[DFT (LDA)] Hf3Si3N8 [P-6]: cell volume per atom = 13.1 Å3/atom